DFT results

NpO<sub>6</sub>Rb<sub>6</sub> [R-3, rhombohedral] / r²SCAN+U / number of electrons in occupied 2p states per O atom 5.0 / centroid of the occupied O 2p PDOS (E<sub>VBM</sub> = 0) -1.25 eV
AlCsSe<sub>4</sub>Th [P2<sub>1</sub>/m, monoclinic] / r²SCAN+rVV10 / number of electrons in occupied 5p states per Cs atom 6.0 / centroid of the occupied Cs 5p PDOS (E<sub>VBM</sub> = 0) -8.00 eV / number of electrons in occupied 3p states per Al atom 1.7 / number of electrons in occupied 6d states per Th atom 2.2 / number of electrons in occupied 5f states per Th atom 0.6 / centroid of the occupied Th 5f PDOS (E<sub>VBM</sub> = 0) -1.42 eV
C<sub>13</sub>H<sub>12</sub>N<sub>2</sub>O<sub>4</sub> [P2<sub>1</sub>, monoclinic] / r²SCAN+rVV10 / number of electrons in occupied 2p states per C atom 2.6 / centroid of the occupied C 2p PDOS (E<sub>VBM</sub> = 0) -5.11 eV / number of electrons in occupied 1s states per H atom 0.7 / centroid of the occupied H 1s PDOS (E<sub>VBM</sub> = 0) -5.43 eV / number of electrons in occupied 2p states per O atom 4.3 / centroid of the occupied O 2p PDOS (E<sub>VBM</sub> = 0) -4.36 eV
Ga<sub>5</sub>Ni<sub>3</sub>Zr<sub>2</sub> [Cmc2<sub>1</sub>, orthorhombic] / DFT-r2SCAN / number of electrons in occupied 4d states per Zr atom 3.1 / Zr 4d-band center vs. E<sub>F</sub> (occupied states) -2.44 eV / number of electrons in occupied 3d states per Ni atom 8.8 / Ni 3d-band center vs. E<sub>F</sub> (occupied states) -2.19 eV / number of electrons in occupied 4s states per Ga atom 1.1 / Ga 4s-band center vs. E<sub>F</sub> (occupied states) -6.91 eV
Ca<sub>4</sub>K<sub>2</sub>O<sub>21</sub>Si<sub>8</sub> [P-1, triclinic] / DFT-r2SCAN / number of electrons in occupied 3p states per K atom 6.0 / centroid of the occupied K 3p PDOS (E<sub>VBM</sub> = 0) -11.20 eV / number of electrons in occupied 3p states per Si atom 0.9 / centroid of the occupied Si 3p PDOS (E<sub>VBM</sub> = 0) -4.46 eV / number of electrons in occupied 2p states per O atom 5.2 / centroid of the occupied O 2p PDOS (E<sub>VBM</sub> = 0) -2.53 eV
AgCl<sub>6</sub>MnSb [P-31c, trigonal] / r²SCAN+U+rVV10 / number of electrons in occupied 5p states per Sb atom 1.9 / number of electrons in occupied 3p states per Cl atom 5.5 / centroid of the occupied Cl 3p PDOS (E<sub>VBM</sub> = 0) -2.92 eV
Na<sub>4</sub>NiO<sub>6</sub>Se [C2, monoclinic] / r²SCAN+U / number of electrons in occupied 3d states per Ni atom 8.2 / centroid of the occupied Ni 3d PDOS (E<sub>VBM</sub> = 0) -2.60 eV / number of electrons in occupied 4p states per Se atom 1.5 / centroid of the occupied Se 4p PDOS (E<sub>VBM</sub> = 0) -6.20 eV / number of electrons in occupied 2p states per O atom 5.1 / centroid of the occupied O 2p PDOS (E<sub>VBM</sub> = 0) -2.47 eV
ordered LaGe<sub>0.25</sub>Si<sub>0.75</sub> [Cm, monoclinic] / DFT-r2SCAN / number of electrons in occupied 4p states per Ge atom 2.8 / Ge 4p-band center vs. E<sub>F</sub> (occupied states) -2.45 eV / number of electrons in occupied 3p states per Si atom 2.8 / Si 3p-band center vs. E<sub>F</sub> (occupied states) -2.48 eV
NiSn<sub>8</sub>Sr<sub>2</sub> [P4/mmm, tetragonal] / DFT-r2SCAN / number of electrons in occupied 3d states per Ni atom 8.9 / Ni 3d-band center vs. E<sub>F</sub> (occupied states) -2.05 eV / number of electrons in occupied 5s states per Sn atom 1.6 / Sn 5s-band center vs. E<sub>F</sub> (occupied states) -7.05 eV / number of electrons in occupied 5p states per Sn atom 2.7 / Sn 5p-band center vs. E<sub>F</sub> (occupied states) -2.94 eV
BaZn2Ga2 [I4/mmm] / DFT-r2SCAN / number of electrons in occupied 4p states per Ga atom 3.1 / Ga 4p-band center vs. E<sub>F</sub> (occupied states) -2.19 eV
Cu<sub>4</sub>Ga<sub>3</sub>La<sub>2</sub>Sn [P-4m2, tetragonal] / DFT-r2SCAN / number of electrons in occupied 5p states per Sn atom 2.9 / Sn 5p-band center vs. E<sub>F</sub> (occupied states) -3.11 eV
F<sub>8</sub>H<sub>2</sub>PbPd [C2/m, monoclinic] / r²SCAN+rVV10 / number of electrons in occupied 1s states per H atom 0.3 / centroid of the occupied H 1s PDOS (E<sub>VBM</sub> = 0) -7.04 eV / number of electrons in occupied 2p states per F atom 5.5 / centroid of the occupied F 2p PDOS (E<sub>VBM</sub> = 0) -3.29 eV